perovskite MnVO$_{3}$ in Pnma by r2SCAN+U => relative change in magnetic moment per unit volumetric strain, (dM/M)/(dV/V) 0.23, bulk modulus 196 GPa
Fe$_{8}$Co$_{2}$Ga in C2/m by DFT (r2SCAN) => relative change in magnetic moment per unit volumetric strain, (dM/M)/(dV/V) 0.55, bulk modulus 172 GPa
MgCo6P4 in P-6m2 by DFT (r2SCAN) => relative change in magnetic moment per unit volumetric strain, (dM/M)/(dV/V) 4.61, bulk modulus 209 GPa
Bi$_{3}$SiO$_{7}$ in P6$_{3}$ by DFT (r2SCAN) => relative change in magnetic moment per unit volumetric strain, (dM/M)/(dV/V) 0.30, bulk modulus 78.3 GPa